Computed values

Within rev-vdW-DF2, GaIn3SSe3 [#8] (+1% biaxial strain in the (100) plane) is found to have a calculated band gap of 0.20 eV.

Within PBEsol, Ge2SiSn3 [#156] (-1.5% biaxial strain in the (0001) plane) is found to have an electronic density of states near the Fermi level (within about 0.4 eV) of 0.177 states/eV per atom, an energy difference ΔE with respect to the unstrained lattice of 4.574 meV per atom and an average in-plane stress (tensile positive) of -1.712 GPa.

Within PBE0, CuFeO4Sr2 [#12] is found to have a calculated minimum direct band gap of 3.528 eV and a largest single-site spin moment (m_max) of 2.634 Bohr magnetons.

LaIrSbO6 [P312] (-4.5% biaxial strain in the (0001) plane) was studied in SCAN, where its net magnetic moment μ equals 0.11 μ_B/atom.

Within PBEsol+DMFT, C2CrHf4N3 [#107] (on the lattice of Ti4CrC2N3) is found to have a calculated band gap of 0.00 eV.

Al4NPSb2 [#121] was studied in MACE-MPA-0 (machine-learned potential), where its mean atomic volume equals 21.2 Å³/atom.

Co4Ir2TaTi [#25] was studied in BEEF-vdW (remark: doubtful), where its formation enthalpy equals -0.36 eV/atom.

Within PET-OMat-S (machine-learned potential), NiRu3 [#123] is found to have a C44 of 200.0 GPa, a Poisson's ratio from the Hill-averaged bulk and shear moduli of 0.271, a polycrystalline longitudinal sound velocity of 6.263 km/s, a transverse sound velocity vt of the polycrystalline aggregate of 3.511 km/s and a Debye temperature from elastic constants of 493.2 K.

Mg3SeTe2 [#119] was studied in LDA, where its mean atomic volume equals 30.2 Å³/atom.

MgTiCl6 [R-3] was studied in HSE06, where its calculated density equals 2.581 g/cm^3, its mean NN distance equals 2.360 angstrom, its unit cell dimension a equals 6.181 angstrom, its c-axis lattice parameter equals 16.62 angstrom and its average distance from the Mg site to its 6 nearest neighbors equals 2.518 angstrom.

Within rev-vdW-DF2, ZrNbMn4 [F-43m] (spins tetrahedral) (remark: doubtful: it includes the strain energy of another functional's geometry) is found to have an energy relative to the ferromagnetically initialized state of 17.91 meV per Mn atom.

Within EAM (force field), FeCoPd6 [P4/mmm] is found to have a C44 of 87.24 GPa, a Poisson's ratio from the Hill-averaged bulk and shear moduli of 0.363, a polycrystalline longitudinal sound velocity of 5.014 km/s, a transverse sound velocity vt of the polycrystalline aggregate of 2.324 km/s and a Debye temperature from elastic constants of 323.4 K.